DFT results

tetragonal Zr3HfO8 [No. 115], biaxially strained by +0.75% in the (001) plane by GGA-PBEsol => volume 11.2 Å³ per atom